GePbCSn in P3m1, No. 156 by DFT (PBE) → average DOS within approximately ±0.2 eV of the Fermi level 0.332 states/eV per atom
ordered Ba<sub>0.5</sub>Sr<sub>0.5</sub>TiO<sub>3</sub> in P4/mmm, No. 123 by DFT (PBEsol) → V/N 12 Å^3/atom
potarite (PdHg) by DFT (PBEsol) → computed band gap 0.0 eV
RbCdI<sub>3</sub> in P6<sub>3</sub>mc, No. 186 by DFT (r2SCAN) → V/N 43 Å^3/atom